First-principles data

methylated silica glass (SiCOH) with equal numbers of methyl groups and Si atoms (simulation cell Si<sub>22</sub>C<sub>22</sub>O<sub>33</sub>H<sub>66</sub>), one HF molecule, diffusion bottleneck in a single cell, its center 0.51 Å from the closest atom of the guest-free glass, closest contact d(H–O) = 1.57 Å; r2SCAN+rVV10 (remark: the glass is a bond-switching model; a lower path may be missing); length of the jump through the saddle point: 3.9 Å; largest net host-atom displacement for the hop across the barrier: 1.1 Å; ΔE‡ for that one hop from the shallower to the deeper site (coarser settings): 0.12 eV; diffusion barrier of that individual hop from its more stable site, with coarser settings: 0.33 eV
the reaction CoF2* → CoF* + F* on Co/Si-terminated CoSi(100); harmonic transition-state theory on RPBE//rev-vdW-DF2 (remark: no saddle, as the path falls straight to the products); log10 k<sub>f</sub>(200 °C) in s⁻¹: 13.0; log10 k<sub>f</sub>(300 °C) in s⁻¹: 13.1; log10 k<sub>f</sub>(400 °C) in s⁻¹: 13.1; log10 of the reverse rate constant in s⁻¹ at 300 °C, per site at unit coverages: 7.9
gas-phase reaction MnBr(CO)5 → MnBr(CO)4 + CO; PBE0-D3(BJ) (remark: this method missed its lab check); reaction enthalpy for bond cleavage at 298 K: 125.7 kJ/mol; reaction entropy at 298 K and 1 bar: 167 J/(mol K)
amorphous InGaZnO4 with 6.9 OH per nm², N atom (bonded to H and 2 C, and to Ga of the surface; donating an H bond to O) of intact adsorbed HNMe2, coverage 0.86 per nm²; r2SCAN on r2SCAN+rVV10 geometries (remark: one small patch, and a learned potential made the glass; the surface is metastable, as it has a lower form); initial-state Bader charge of N (no core hole): -1.20 e; q<sub>Bader</sub>(N) with the core hole (hole charge included): -1.22 e; Bader electrons gained by the adsorbate upon core-hole creation (overestimates the charge transfer): 0.21
H scission step AlH<sub>2</sub>(N(CH<sub>3</sub>)<sub>3</sub>)* → AlH(N(CH<sub>3</sub>)<sub>3</sub>)* + H* on the (111) facet of Cu; RPBE//rev-vdW-DF2; activation barrier relative to the adsorbed reactant: 0.11 eV
the gas-phase dissociative electron attachment e⁻ + SiF3(OMe) → SiF3 + OCH3⁻; B2GP-PLYP-D3(BJ)//ωB97X-D3(BJ) (remark: not checked against measurements); E<sub>th</sub> (thermochemical, 0 K): 3.87 eV
Si-I, substitutional Mn atom (MnSi), net spin moment: 2 μB for charge +1, 3 μB for charge 0; HSE (remark: may be a broken-symmetry spin state; from an extrapolated curve; such barriers missed their lab check, and real ones can be far lower); height of the crossing point above the initial-state minimum in the configuration coordinate diagram, electron capture at q = +1: 1.73 eV; classical hole trapping barrier from configuration-coordinate potential energy curves, defect charge 0 before capture: 0.06 eV
Ru(0001) with 1 ML of H in fcc sites, O atom (in C2H5O; bonded to C, and to 3 Ru of the surface) of reacted MeCHO (turned into C2H5O (with H from the slab, on Ru)), surface concentration Γ = 0.99 nm⁻²; r2SCAN on r2SCAN+rVV10 geometries (remark: other products may be lower); initial-state Bader charge of O (no core hole): -1.04 e; q<sub>Bader</sub>(O) with the core hole (hole charge included): -0.70 e; Bader electrons gained by the adsorbate upon core-hole creation (overestimates the charge transfer): 0.56